NH2* → NH* + H* step on an Mo(110) surface pre-dosed with 7.1 NH per nm², supercell area of 1.12 nm² by harmonic transition-state theory on RPBE//rev-vdW-DF2 (remark: the layer rearranges into a higher form than its reference, and a lower one may exist; the layer has a lower arrangement that the search missed; the barrier may be too high, as the path starts above the reactants' lowest state; the layer rearranges into a lower form than its reference; the search may have missed a lower arrangement of the layer) => 300 °C reverse rate constant per site at unit coverages, log10(k/s⁻¹) 3.7